First-principles data

crystal	symmetry	system	theory	remark	result
D023 MnPd3	I4/mmm	-	PBEsol+DMFT	-	largest lasting moment of a d shell in the paramagnet 4.119 μB; largest instantaneous moment of a d shell 4.196 μB
RuIrCuZn	F-43m	-	PBEsol+DMFT	-	largest lasting moment of a d shell in the paramagnet 0.275 μB; largest instantaneous moment of a d shell 1.554 μB; mass enhancement of the quasiparticles 1.179
Y3TiCo8	R3m	-	PBEsol+DMFT	-	largest lasting moment of a d shell in the paramagnet 0.403 μB; largest instantaneous moment of a d shell 1.656 μB; mass enhancement of the quasiparticles 1.615
MnCu4S5	I-4	(001) plane strained biaxially by -2%	PBEsol+DMFT	-	largest lasting moment of a d shell in the paramagnet 1.455 μB; largest instantaneous moment of a d shell 2.400 μB; mass enhancement of the quasiparticles 2.719
FeNi6Cu	P4/mmm	-	PBEsol+DMFT	-	largest lasting moment of a d shell in the paramagnet 2.421 μB; largest instantaneous moment of a d shell 2.684 μB
TaCoS5	Cmcm	-	PBEsol+DMFT	-	largest lasting moment of a d shell in the paramagnet 0.293 μB; largest instantaneous moment of a d shell 1.381 μB; mass enhancement of the quasiparticles 1.213
WNi2	I4/mmm	-	PBEsol+DMFT	-	largest lasting moment of a d shell in the paramagnet 0.051 μB; largest instantaneous moment of a d shell 1.051 μB; mass enhancement of the quasiparticles 1.190
Fe5BGe2	I4/mcm	(100) plane strained biaxially by +1%	PBEsol+DMFT	-	largest lasting moment of a d shell in the paramagnet 1.309 μB; largest instantaneous moment of a d shell 2.084 μB; mass enhancement of the quasiparticles 2.513
Fe2PtCu2Ni2	C2/m	-	PBEsol+DMFT	-	largest lasting moment of a d shell in the paramagnet 2.445 μB; largest instantaneous moment of a d shell 2.695 μB
CoAu6Al	P4/mmm	-	PBEsol+DMFT	not the ground state	largest lasting moment of a d shell in the paramagnet 1.884 μB; largest instantaneous moment of a d shell 1.964 μB
CoRu5Sn6	C2/m	(001) plane strained biaxially by +2.4%	PBEsol+DMFT	-	largest lasting moment of a d shell in the paramagnet 0.969 μB; largest instantaneous moment of a d shell 1.578 μB; mass enhancement of the quasiparticles 1.806
WNi4Al	F-43m	using the WMn4Al cell parameters	PBEsol+DMFT	-	largest lasting moment of a d shell in the paramagnet 0.098 μB; largest instantaneous moment of a d shell 1.037 μB; mass enhancement of the quasiparticles 1.367
Ca4TiN4	P-1	-3% uniaxial strain along [001]	PBEsol+DMFT	-	largest lasting moment of a d shell in the paramagnet 0.074 μB; largest instantaneous moment of a d shell 1.400 μB
Fe5Cu3	R-3m	-	PBEsol+DMFT	-	largest lasting moment of a d shell in the paramagnet 2.191 μB; largest instantaneous moment of a d shell 2.541 μB
TaV2C2	Immm	-	PBEsol+DMFT	-	largest lasting moment of a d shell in the paramagnet 0.098 μB; largest instantaneous moment of a d shell 1.750 μB; mass enhancement of the quasiparticles 1.141
La3Ni2O6	I4/mmm	+2.4% biaxial strain in the (001) plane, other dimensions held	PBEsol+DMFT	-	largest lasting moment of a d shell in the paramagnet 1.465 μB; largest instantaneous moment of a d shell 1.645 μB